{"compound": "hexagonal RaPt", "space_group": "P63/mmc, hexagonal", "method": "r2SCAN", "volume [Å³/atom]": 32.5}
{"compound": "orthorhombic KWF7", "space_group": "Fmm2, orthorhombic", "method": "r2SCAN", "energy of formation [eV/atom]": -2.96}